## Co at the Σ5 CSL twist boundary on the (001) plane of fcc Ir, substitutional solute on the Ir site, 1.35 atoms nm⁻²
DFT (r2SCAN) results
shortest Co-Ir distance: 2.65 Å
Bader charge of the Co solute: 0.58 e
expansion normal to the boundary, relative to the clean one: -0.03 Å